DFT results

1. rhombohedral TiSeTe [R3m]: rev-vdW-DF2 ΔE_f -0.82 eV/atom